Simulation summary

single Ni atom on freestanding monolayer h-BN with one B vacancy; RPBE on r²SCAN+rVV10 geometries (remark: the same calculation in r2SCAN+rVV10 missed its lab check); maximum binding energy over all sites, relative to the free atom (positive = bound) 7.30 eV; E_TS − E_free atom for penetration through the sheet -6.42 eV; most favourable site energy, adatom on the perfect sheet taken as zero -6.87 eV; transition-state energy of through-layer migration, adatom on the pristine layer as reference -5.99 eV
single Cu atom on free-standing ML 1H-WS2 with a pair of nearest-neighbour vacant S columns; rev-vdW-DF2 on r²SCAN+rVV10 geometries (remark: the same calculation in r2SCAN+rVV10 missed its lab check; a lower state that displaces an atom of the sheet isn't counted); maximum binding energy over all sites, relative to the free atom (positive = bound) 2.96 eV; most favourable site energy, adatom on the perfect sheet taken as zero -1.85 eV
Mo adatom on free-standing graphene with a divacancy having 4 edge C atoms substituted by O; HSE06+rVV10 on r²SCAN+rVV10 geometries (remark: the same calculation in r2SCAN+rVV10 missed its lab check; a lower state that displaces an atom of the sheet isn't counted); maximum binding energy over all sites, relative to the free atom (positive = bound) 1.47 eV; most favourable site energy, adatom on the perfect sheet taken as zero -1.20 eV
one Ca atom on a free-standing pristine NbS2 monolayer with the trigonal prismatic 1H structure; r²SCAN+rVV10 on rev-vdW-DF2 geometries (remark: this method missed its lab check; noisy, as this method makes the sheet falsely magnetic); maximum binding energy over all sites, relative to the free atom (positive = bound) 5.33 eV; E_TS − E_free atom for penetration through the sheet -0.07 eV
lone tin atom on a free-standing one-layer GaS membrane with one missing S atom in the top face; r²SCAN+rVV10 (remark: this method missed its lab check); maximum binding energy over all sites, relative to the free atom (positive = bound) 2.60 eV; E_TS − E_free atom for penetration through the sheet 0.31 eV; energy at the most stable site relative to bulk Sn 0.79 eV; saddle-point energy for Sn permeation through the sheet, relative to bulk Sn 3.70 eV; most favourable site energy, adatom on the perfect sheet taken as zero -1.78 eV; transition-state energy of through-layer migration, adatom on the pristine layer as reference 1.13 eV
one Fe atom on free-standing graphene with a divacancy rebuilt as three pentagons and three heptagons; r²SCAN+rVV10 (remark: this method missed its lab check); maximum binding energy over all sites, relative to the free atom (positive = bound) 2.10 eV; E_TS − E_free atom for penetration through the sheet 0.19 eV; energy at the most stable site relative to bulk Fe 2.78 eV; saddle-point energy for Fe permeation through the sheet, relative to bulk Fe 5.07 eV; most favourable site energy, adatom on the perfect sheet taken as zero -1.44 eV; transition-state energy of through-layer migration, adatom on the pristine layer as reference 0.85 eV
isolated Zr atom on defective free-standing ML 1T-PtSe2 (one V_Se, upper Se sublayer); r²SCAN+rVV10 (remark: this method missed its lab check; a lower state that displaces an atom of the sheet isn't counted); maximum binding energy over all sites, relative to the free atom (positive = bound) 7.55 eV; energy at the most stable site relative to bulk Zr -1.60 eV; most favourable site energy, adatom on the perfect sheet taken as zero -3.95 eV
single Ga atom on freestanding monolayer h-BN with one N vacancy; RPBE on r²SCAN+rVV10 geometries (remark: the same calculation in r2SCAN+rVV10 missed its lab check); maximum binding energy over all sites, relative to the free atom (positive = bound) 1.51 eV; E_TS − E_free atom for penetration through the sheet 1.99 eV; most favourable site energy, adatom on the perfect sheet taken as zero -1.58 eV; transition-state energy of through-layer migration, adatom on the pristine layer as reference 1.92 eV